r2SCAN+U+rVV10 run on CoRe2O8 (P-3m1) finished: energy cost of exfoliation per unit area (ΔE_exf) = 27.4 meV/Å², exfoliation energy = 71 meV/atom, monolayer ionization potential = 8.02 eV
r2SCAN+rVV10 run on MnHfSe4 (P2/m) finished: energy cost of exfoliation per unit area (ΔE_exf) = 19.9 meV/Å², exfoliation energy = 76 meV/atom, work function W of the 2D sheet = 5.47 eV, monolayer thickness between outermost atomic centers = 3.10 Å, repeat distance per layer in the bulk = 6.07 Å
r2SCAN+rVV10 run on AuInTe2 (P-1) finished: energy cost of exfoliation per unit area (ΔE_exf) = 21.0 meV/Å², exfoliation energy = 81 meV/atom, monolayer ionization potential = 5.08 eV
r2SCAN+rVV10 run on MnAt2 (P-3m1) finished: energy cost of exfoliation per unit area (ΔE_exf) = 14.4 meV/Å², exfoliation energy = 74 meV/atom, monolayer ionization potential = 5.64 eV
r2SCAN+rVV10 run on AgSnTeSe (R-3m) finished: energy cost of exfoliation per unit area (ΔE_exf) = 22.1 meV/Å², exfoliation energy = 42 meV/atom, Fermi-level DOS of the isolated layer = 0.28 per eV per atom, work function W of the 2D sheet = 5.02 eV, monolayer thickness between outermost atomic centers = 11.01 Å
r2SCAN+rVV10 run on Mg3Si2O5(OH)4 (P31m) finished: energy cost of exfoliation per unit area (ΔE_exf) = 36.6 meV/Å², exfoliation energy = 49 meV/atom, interlayer binding energy without relaxation of the isolated layer = 49.2 meV/Å², ΔV_vac across the monolayer = 3.76 eV, monolayer thickness between outermost atomic centers = 5.25 Å
r2SCAN+rVV10 run on NiS6F2 (C2/m) finished: energy cost of exfoliation per unit area (ΔE_exf) = 22.9 meV/Å², exfoliation energy = 74 meV/atom, monolayer ionization potential = 5.95 eV, single-layer electron affinity = 4.14 eV
r2SCAN+rVV10 run on NbSiTe (P4/nmm) finished: energy cost of exfoliation per unit area (ΔE_exf) = 27.6 meV/Å², exfoliation energy = 57 meV/atom, Fermi-level DOS of the isolated layer = 0.42 per eV per atom, work function W of the 2D sheet = 4.47 eV, monolayer thickness between outermost atomic centers = 6.80 Å
r2SCAN+rVV10 run on ZnInSbF6 (P3) finished: energy cost of exfoliation per unit area (ΔE_exf) = 14.2 meV/Å², exfoliation energy = 45 meV/atom, interlayer binding energy without relaxation of the isolated layer = 26.4 meV/Å², ΔV_vac across the monolayer = 1.24 eV
r2SCAN+rVV10 run on AgPuI4 (P2/m) finished: energy cost of exfoliation per unit area (ΔE_exf) = 12.6 meV/Å², exfoliation energy = 69 meV/atom, monolayer ionization potential = 5.97 eV, single-layer electron affinity = 5.04 eV
r2SCAN+rVV10 run on Ba2PoI2 (P-3m1) finished: energy cost of exfoliation per unit area (ΔE_exf) = 10.0 meV/Å², exfoliation energy = 46 meV/atom, monolayer ionization potential = 6.23 eV
r2SCAN+rVV10 run on LiHgOCl (Pmma) finished: energy cost of exfoliation per unit area (ΔE_exf) = 73.3 meV/Å², exfoliation energy = 149 meV/atom, interlayer binding energy without relaxation of the isolated layer = 89.5 meV/Å²
r2SCAN+rVV10 run on Nb2SiTe4 (P-1) finished: energy cost of exfoliation per unit area (ΔE_exf) = 20.7 meV/Å², exfoliation energy = 74 meV/atom, monolayer ionization potential = 4.83 eV
r2SCAN+rVV10 run on Co(ClO4)2 (R-3) finished: energy cost of exfoliation per unit area (ΔE_exf) = 12.4 meV/Å², exfoliation energy = 22 meV/atom, monolayer ionization potential = 7.66 eV, single-layer electron affinity = 5.81 eV
r2SCAN+rVV10 run on YO(NO3) (Aem2) finished: energy cost of exfoliation per unit area (ΔE_exf) = 17.1 meV/Å², exfoliation energy = 22 meV/atom, monolayer ionization potential = 8.23 eV, single-layer electron affinity = 4.67 eV
r2SCAN+rVV10 run on CoSe (P-3m1) finished: energy cost of exfoliation per unit area (ΔE_exf) = 18.4 meV/Å², exfoliation energy = 59 meV/atom, exfoliation energy relative to a lower-energy bulk stacking = 20.3 meV/Å², monolayer ionization potential = 5.21 eV, single-layer electron affinity = 4.67 eV